| Compound | Case | Method | Remark | Result |
|---|---|---|---|---|
| amorphous InGaO_x (In/Ga = 2/1) | O atom (bonded to 2 In and 1 Ga; 2.45 Å from the defect) at an O vacancy holding one H (charge +1; as H on metal; the missing O was bonded to 2 In and 2 Ga; nearest metals Ga at 2.0 Å, In at 2.0 Å, In at 2.2 Å, Ga at 2.5 Å and Ga at 3.7 Å) | r2SCAN meta-GGA | such values missed their lab check; a learned potential made the glass | ¹⁷O quadrupole coupling C_Q (eQV_zz/h) 4.57 MHz; asymmetry η_Q of the quadrupole coupling tensor 0.74 |
| amorphous InGaO_x (In/Ga = 1/5) | O atom (bonded to 3 Ga; to 1 In and 3 Ga without the defect; 2.74 Å from the defect) at an O vacancy (charge +2; the missing O was bonded to 3 Ga; nearest metals Ga at 2.1 Å, Ga at 2.4 Å, Ga at 3.0 Å, Ga at 3.1 Å and Ga at 3.6 Å) | HSE06 on r2SCAN geometries | such values missed their lab check; a learned potential made the glass; includes a lasting rearrangement of the glass | ¹⁷O quadrupole coupling C_Q (eQV_zz/h) 5.58 MHz |
| amorphous GaZnO_x (Ga/Zn = 2/1) | O atom (bonded to 2 Ga and 1 Zn; 3.16 Å from the defect) at an O vacancy (charge 0; the missing O was bonded to 2 Ga and 1 Zn; nearest metals Zn at 1.6 Å, Ga at 1.7 Å, Ga at 2.4 Å, Ga at 3.1 Å and Ga at 3.2 Å) | HSE06 on r2SCAN geometries | such values missed their lab check; a learned potential made the glass | ¹⁷O quadrupole coupling C_Q (eQV_zz/h) 5.29 MHz |
| amorphous Ga-Zn oxide (Ga:Zn = 5:1) | O atom (bonded to 2 Ga and 1 Zn; 3.29 Å from the defect) at an O vacancy with one H 2.4 Å away (charge -1; as H on metal; the missing O was bonded to 2 Ga and 1 Zn; the metals nearest to the vacant site are Ga at 1.5 Å, Zn at 1.7 Å, Ga at 2.1 Å, Ga at 2.6 Å and Ga at 2.9 Å) | LAK on r2SCAN geometries | such values missed their lab check; a learned potential made the glass; metals trap two of the electrons | ¹⁷O quadrupole coupling C_Q (eQV_zz/h) 5.18 MHz |
| amorphous InZnO_x (In/Zn = 5/1) | O atom (bonded to 3 In at 2.12 to 2.16 Å), defect-free, quenched sample 3 | LAK on r2SCAN geometries | such values missed their lab check; a learned potential made the glass | ¹⁷O quadrupole coupling C_Q (eQV_zz/h) 2.34 MHz |
| amorphous oxide with a metal composition of In:Ga:Zn = 3:2:1 | O atom (bonded to 2 In, 1 Ga and 1 Zn; to 1 In, 1 Ga and 1 Zn without the defect; 2.74 Å from the defect) at interstitial H (charge -1; as H on metal; nearest metals In at 1.8 Å, In at 2.2 Å, Zn at 2.8 Å, In at 3.2 Å and Ga at 3.4 Å) | r2SCAN meta-GGA | such values missed their lab check; a learned potential made the glass; usually not the lowest form at this charge | ¹⁷O quadrupole coupling C_Q (eQV_zz/h) -4.54 MHz; asymmetry η_Q of the quadrupole coupling tensor 0.06 |